Simulation summary

Formula; Space group; System; measured; Functional; ΔE_f [eV/atom]
Ti2ReB2; P4/mbm; -; -; DFT (r2SCAN); -0.90
ilmenite-type CoTiO3; -; -; formation enthalpy -1207 kJ/mol (298 K); r²SCAN+U; -2.51
ScBC; Cmcm; -; -; DFT (r2SCAN); -0.62
Lu2Cu(SO4)2(TeO3)2; P-1; -; -; r²SCAN+rVV10; -2.01
Ba2FeO4; P21/c; -; -; DFT (r2SCAN); -2.44
Ra2Ag2O5; Pna21; -; -; r²SCAN+U+rVV10; -1.43
K2Ni3F8; C2/m; -; -; r²SCAN+U; -2.53
BeB12C2; R-3m; -; -; DFT (r2SCAN); -0.06
NdFeSi3; I4mm; -; -; DFT (r2SCAN); -0.47
Sc3Ni2Zn3; P-62m; -; -; DFT (r2SCAN); -0.42
Ba2ZnWO6; Fm-3m; -; -; DFT (r2SCAN); -2.71
Li2CaP2; I4/mmm; -; -; LAK; -0.91
CaMoO3; Pnma; -; formation enthalpy -296 kcal/mol (298 K); r²SCAN+U; -2.64
Sr2LuRuO6; P21/c; -; -; hybrid DFT (HSE06); -2.54
cristobalite-type BPO4; I-4; -; -; DFT (r2SCAN); -2.48
Ir2GaB2; Cmmm; without spin polarization; -; DFT (r2SCAN); 0.10
Cr3BO6; Pnma; -; -; DFT (r2SCAN); -2.46
Zr3Ir; I-42m; -; -; DFT (r2SCAN); -0.57
MgV4O8; Imm2; -; -; r²SCAN+U; -2.52
HfWN2; P4/mmm; without spin polarization; -; DFT (r2SCAN); -0.83
V3GaN; Cmcm; -; -; DFT (r2SCAN); -0.77
GaCr3S6; P3m1; -; -; DFT (r2SCAN); -0.99
AgCu2F6; C2/m; -; -; r²SCAN+U; -1.68
NbV2O6; P42/mnm; -; -; DFT (r2SCAN); -2.75